Simulation summary

HSE06 gives the (N_{C} + N_{C}) complex in 4H-carborundum (charge-state-specific ground-state geometry) (remark: the pair may not be bound; a charge isn't stable at this strain; not checked against measurements) a change in charged-state formation energy at EF = VBM, q = +1, hydrostatic ΔV/V = +1.5% of 99 meV, a formation energy at +2% (001) biaxial strain relative to the unstrained crystal, charge state +1, Fermi level at the valence band maximum of 217 meV and a ΔE_form (+1% strain, uniaxial stress ∥ [100], q = +1, EF at VBM, most stable orientation) of 28 meV.
r2SCAN+rVV10 gives a C atom (in C5H7O2, which has no bond to the surface; bonded to H and 2 C) of reacted acetylacetone (enol) (split into C5H7O2 (with no bond to the surface) and H (on N)) on (10-10)-oriented GaN whose outermost Ga atoms each carry one NH2 and whose outermost N atoms each carry one H (surface coverage 1.01 nm⁻²) (remark: other products may be lower) a d_C-H of 1.08 Å, a smallest bonded C–C distance of 1.40 Å, a C-C bond length (max) of 1.42 Å and a Δz above the uppermost heavy atom of the adsorbate-free surface of 2.5 Å.
r2SCAN predicts that Ti on In's site next to interstitial O in bixbyite In2O3 [Ia-3] (charge +1, C1 symmetry, atom: the defect's O, with 1 O, 1 Ti and 1 In as neighbours) has a largest wavenumber from the one-atom partial Hessian (rest of the lattice frozen) of 695 1/cm, an Einstein wavenumber along the intermediate principal axis (all other atoms fixed) of 492 1/cm and a lowest principal Einstein frequency of the atom with the rest of the lattice held fixed of 277 1/cm.
optB88-vdW//rev-vdW-DF2 predicts that bond scission in RuF5* yielding RuF4* + F* on Al-terminated RuAl(100) after adsorption of an additional 14.9 Al atoms nm⁻² (surface cell area 1.07 nm²) (remark: the same calculation in rev-vdW-DF2 missed its lab check on clean surfaces' barriers; the surface itself rearranges; the layer is metastable; further bonds break past the saddle) has an Ea,app (from the gas-phase reactant) of -7.68 eV and an ETS(covered) − ETS(clean), both relative to the gas phase of 0.89 eV.
ωB97M-V//r2SCAN+rVV10 predicts that the reaction H2(g) + CH3* → H* + CH4(g) (exchange with a surface group; the molecule's H atom bonds to the surface group's C atom, and the rest of the molecule stays on the surface) at a surface In atom on otherwise clean InSb(110) (a neighbouring Sb bears H, 1.80 nm² cell) (remark: not checked against measurements) has an Ea (relative to the adsorbed state) of 1.70 eV, a saddle-point energy relative to the separated reactants of 1.59 eV, a reverse barrier height with respect to the products in their adsorbed state of 1.96 eV and an effective energy barrier including the desorption step (largest climb from any state to any later state) of 1.70 eV.
PBEsol gives Sn_5/β-Si3N4(10-10) with surface NH2 and NH densities of 4.5 and 4.5 nm⁻², respectively (lowest total energy among the structures sampled, no cluster-surface reaction) (remark: the same calculation in r2SCAN+rVV10 missed its lab check; the program warned about an electronic state) a per-atom atomisation energy of the adsorbed cluster into gas-phase atoms, leaving the clean slab of 2.93 eV.
HSE06 predicts that interstitial H in Cu2O [Pn-3m] (net spin 1 μB at charge 0 and 0 μB at charge -1, in a metastable form at charge -1) (remark: from an extrapolated curve; such barriers missed their lab check, and real ones can be far lower) has a classical hole trapping barrier from configuration-coordinate potential energy curves, defect charge -1 before capture of 2.44 eV.
HSE06 predicts that the (Y_{Ti} + N_{O}) complex in anatase titanium(IV) oxide (charge-state-specific ground-state geometry) (remark: the supercell may bias an open shell's anisotropy; not checked against measurements) has a minimum eigenvalue of the elastic dipole tensor P(q = +1), electron chemical potential at the VBM (positive for a defect that expands the host) of 24.7 eV, a middle eigenvalue of the elastic dipole tensor, charge state +1, EF at the valence band maximum (positive for lattice expansion) of 25.9 eV and a largest elastic dipole eigenvalue at charge +1, Fermi energy at the valence-band maximum (positive if the lattice expands) of 29.9 eV.
RPBE on r2SCAN+rVV10 geometries predicts that a short-circuited VN(111)/Ga0.67Sc0.33N(0001)/VN(111) capacitor with a wurtzite film and N-terminated electrodes (idealized single-domain stack with sharp interfaces, film of 8 cation planes with minority cations ordered in zigzag chains, its in-plane lattice imposed on VN (NaCl prototype)) (remark: the same calculation in HSE06 missed its lab check; an electrode reconstructed) has a Φn (P pointing away from the interface) of 2.41 eV, a φBn at the interface where P points from the film into the electrode of 2.06 eV, a Φp (P pointing away from the interface) of 0.74 eV and a Schottky barrier for holes ΦBp (P toward the contact) of 1.09 eV.
r2SCAN gives Ti diffusion along the coincidence interface of Mo(110) with Ti-terminated TiN(111) (14:13 surface unit cells, twist angle 0.8°, in-plane strain in TiN of 0.2% and -2.7%) (remark: this method missed its lab check; an idealized interface) an energy of the segregated solute minus that at its most stable site in bulk Mo of 0.16 eV.
HSE06 on r2SCAN geometries gives the recoil ejection of AlF from the surface of α-Al2O3(0001) (initially bare) modified by replacing O with 2 F, 5.1 nm⁻² (outward normal kick, whole AlF moiety with shared ligands, anchored by 2 Al-O, 2 Al-F and 1 F-Al bonds, Al 1.70 Å below the highest atom, 1.37 nm² cell, 0 K) (remark: not checked against measurements) a ΔE for removal of neutral AlF to infinity (all atoms frozen) of 12.48 eV.
r2SCAN gives polar orthorhombic HfO2 (space group Pca2_1) with 12.5% of the cations replaced by Gd and 6.25% of the anions replaced by F (fully relaxed, one Hf28Gd4O60F4 SQS, lowest unconstrained polarization switching pathway found for 32 f.u.) (remark: not checked against measurements) an energy barrier for polarization reversal of 62.9 meV per formula unit.
r2SCAN gives tantalum trialuminide (TaAl3) [I4/mmm, no. 139] (D0₂₂, ideal tension in [100], relaxed transverse and shear stresses) (remark: past the first instability in r2SCAN) a deformation energy ΔE at 13.8% strain in tension of 174.9 meV/atom, a deformation energy ΔE at 14.6% strain in tension of 193.9 meV/atom, a deformation energy ΔE at 15% strain in tension of 201.9 meV/atom, a deformation energy ΔE at 15.6% strain in tension of 215.0 meV/atom, a deformation energy ΔE at 16.2% strain in tension of 227.5 meV/atom and a deformation energy ΔE at 17.5% strain in tension of 214.8 meV/atom.
HSE06 on r2SCAN geometries predicts that diamond-structure Si (Fd-3m) in which Be replaces 0.781% of the atoms (N_Be = 3.9×10²⁰ cm⁻³) (periodic neutral impurities, r2SCAN lattice of the undoped host, spin-orbit coupling neglected) (remark: not checked against measurements) has a doping-induced shift of the lowest sublevel of the split valence band edge of -0.390 eV, a spectral weight of the lowest sublevel of the split valence band edge of 14 %, an energy shift upon doping of the second-lowest component of the split valence band maximum of 0.179 eV and a spectral weight of the second-lowest sublevel of the split valence band edge of 85 %.
LAK on r2SCAN geometries predicts that an O atom (bonded to 2 Ga and 1 Zn; 3.57 Å from the defect) at interstitial H (charge -1; as a hydroxyl; nearest metals Ga at 2.4 Å, Zn at 2.7 Å, Ga at 2.8 Å, Ga at 3.0 Å and Ga at 3.0 Å) in amorphous Ga-Zn oxide (Ga:Zn = 2:1) (remark: such values missed their lab check; a learned potential made the glass; metals trap two of the electrons) has a C_Q (e²qQ/h) of ¹⁷O of 4.22 MHz.
r2SCAN molecular dynamics predicts that the recoil ejection of HCl from the surface of initially bare monoclinic HfO2(-111), then modified (added HCl: 10.7 per nm²) (kick along the outward normal to the group HCl as a whole, which has no covalent bonds to the surface and whose Cl lies 2.95 Å below the highest atom, 1.31 nm² cell at 0 K) (remark: not checked against measurements; may be off, as the trajectory didn't conserve energy well) has an estimated outward kinetic energy Ek retained by HCl after ejection by a recoil of 0.4301 eV of 0.03 eV.
r2SCAN+rVV10 predicts that the reaction Si2Cl6 → SiCl3* + SiCl3* (dissociative adsorption; SiCl3 = trichlorosilyl) on clean amorphous InGaZnO4 surface (1.16 nm² supercell) (remark: one patch of a glass that a learned potential made) has a position of the slab's highest filled level on the vacuum scale prior to the reaction step of -7.24 eV, a vacuum-referenced LUMO level of the slab prior to the reaction of -5.32 eV and a product-state change in the outward cell dipole, referenced to the surface before the step of 0.32 e Å.
r2SCAN-D4//ωB97X-D3(BJ) gives gaseous CoCp(CO)(N2) (name: carbonyl(cyclopentadienyl)(dinitrogen)cobalt) (remark: not checked against measurements; another form is lower in this method) a VDE of the anionic complex of weakly interacting fragments of 1.54 eV.
binary-encounter-Bethe (BEB) theory on G0W0 levels//ωB97X-D3(BJ) gives gaseous SiH3(OiPr) (name: isopropoxysilane) (remark: not checked against measurements) a Maxwellian electron-impact ionization rate coefficient at Te = 2 eV of 2e-16 m³/s, a Maxwellian electron-impact ionization rate coefficient at Te = 3 eV of 2.1e-15 m³/s, a Maxwellian electron-impact ionization rate coefficient at Te = 5 eV of 1.6e-14 m³/s and a Maxwellian electron-impact ionization rate coefficient at Te = 10 eV of 9.3e-14 m³/s.
r2SCAN predicts that an O atom (bonded to 3 In and 1 Zn; 3.15 Å from the defect) at interstitial H (charge -1; as a hydroxyl; nearest metals Zn at 2.3 Å, In at 2.6 Å, In at 2.6 Å, Zn at 2.9 Å and In at 3.0 Å) in amorphous In-Ga-Zn oxide (In:Ga:Zn = 4:1:1) (remark: such values missed their lab check; a learned potential made the glass; it may ionize in a larger cell; metals trap two of the electrons, and in HSE06 such forms are almost never as stable as charge +1) has a C_Q (e²qQ/h) of ¹⁷O of -2.15 MHz and an asymmetry parameter of the nuclear quadrupole interaction of 0.23.
RPBE on rescaled r2SCAN geometries (VASP) gives Mg on Al's site at the coherent twin boundary on (111) in scandium trialuminide (Al3Sc) [Pm-3m, no. 221] (reflection twin, referenced to its site in the bulk) (remark: not checked against measurements; the reference site may not be converged) a relative energy of the site adjacent to 8 Al and 4 Sc atoms at a distance of 0.0 Å from the middle of the fault of 0.039 eV and a relative energy of the site adjacent to 8 Al and 4 Sc atoms at a distance of 2.3 Å from the middle of the fault of 0.015 eV.
binary-encounter-Bethe (BEB) theory on G0W0 levels//ωB97X-D3(BJ) gives gaseous NI2 (name: nitrogen diiodide) (remark: not checked against measurements) a 10 eV total electron ionisation (EI) cross-section of 0.142 Å², a 12 eV total electron ionisation (EI) cross-section of 1.41 Å², a 15 eV total electron ionisation (EI) cross-section of 3.62 Å², a 20 eV total electron ionisation (EI) cross-section of 6.71 Å², a 30 eV total electron ionisation (EI) cross-section of 10.3 Å² and a 50 eV total electron ionisation (EI) cross-section of 12.5 Å².
ωB97M-V/SMD//B3LYP-D4 gives the reaction of the HF2⁻ anion with Ti(OH)3–OTi(OH)3 (model compound for TiO2) that cleaves the Ti–O linkage in water (6 added explicit waters, c(etchant) = 1 mol/L, via initial addition of the new group to the metal) (remark: this method missed its lab check; includes the metal's uptake of water; the metal may hold too few waters; forms with a further bridge, which can be much lower, were left out) a reactant-complex free energy at 25 °C, referenced to the free reactants of -9.8 kJ/mol, a relative Gibbs energy of TS1 (Ti-F formation, 25 °C, separated reactants taken as zero) of -4.6 kJ/mol, a Gibbs free energy of the first intermediate (bond intact, new non-water ligand on the metal) relative to the separated reactants at 25 °C of -34.5 kJ/mol, a free energy of the second transition state (formation of the Ti–F bond) relative to the isolated reactants at 25 °C of -15.0 kJ/mol, a second-intermediate free energy referenced to the free reactants (bond not yet broken, entering group other than water bonded to the metal, 25 °C) of -58.9 kJ/mol and a ΔG‡ for Ti-O bond cleavage via TS3 measured from the separated reactants at 25 °C of -25.7 kJ/mol.
HISS gives substitutional aluminum (Al_Zr) near the interface in an amorphous ZrO2-on-Al2O3 stack, both layers amorphous (z = 1.3 Å into a-ZrO2 (z = 0 at interface 1), bonding neighbors: 7 O) (remark: one site in one model; a metastable level in HSE06; not converged with the cell's size; the same calculation in HSE06 missed its lab check) a (0/-1) charge transition level above the a-ZrO2 VBM of 1.48 eV.